Simulation summary

AlH + rearranged SiH3O⁺ + 2e⁻ channel in the electron ionization of gas-phase AlH(OSiH3) by B2GP-PLYP-D3(BJ)//ωB97X-D3(BJ) (remark: not checked against measurements) => thermochemical threshold energy at 0 K 10.54 eV
the gas-phase ion-pair formation e⁻ + SiEt(OMe)2 → Si(OMe)2⁺ + C2H5⁻ + e⁻ by B2GP-PLYP-D3(BJ)//ωB97X-D3(BJ) (remark: not checked against measurements) => thermochemical threshold energy at 0 K 10.27 eV